First-principles data

formula & symmetry & system & method & result \\
\hline
CsLiWO4 & I-4 & (112) surface & r2SCAN meta-GGA & specific surface energy 0.34 J/m² \\
CrSi2-type WAl₂(213̄1) & - & - & r2SCAN meta-GGA & specific surface energy 1.88 J/m² \\
tetragonal ZnIn₂SnP₄ & P4̄2m & - & r²SCAN+rVV10 & average volume per atom 23.9 A^3/atom \\
In2SnO5 & Pnma & - & HSE06 hybrid DFT & average volume per atom 12.5 A^3/atom \\